formula & space group & system & method & result \\
\hline
Ir3Fe3Pd & Cmcm & at 3 GPa & r²SCAN & longest Pd–X distance (X = first-shell neighbor) 2.736 Å; volumetric change -1.447 % \\
SnAlLaCa & Amm2, No. 38 & - & HSE & computed electronic band gap 0.0 eV \\